Computed values

With r2SCAN meta-GGA, we obtain for MoW2Nb3 [No. 10] a minimum distance from W to its nearest neighbors of 2.677 Å and a longest center-to-vertex distance in the W coordination polyhedron of 3.276 Å.
Calculations on ordered Mo0.25W0.75O3 [No. 6] ((001) plane strained biaxially by +1.6%) with HSE06 hybrid DFT (remark: doubtful: two programs disagree under PBEsol) yield a minimum distance from W to its nearest neighbors of 1.733 Å and a longest center-to-vertex distance in the W coordination polyhedron of 2.256 Å.
Calculations on W2Mo2Se7S [No. 8] with r2SCAN+D3(BJ) yield a minimum distance from W to its nearest neighbors of 2.524 Å and a longest center-to-vertex distance in the W coordination polyhedron of 2.527 Å.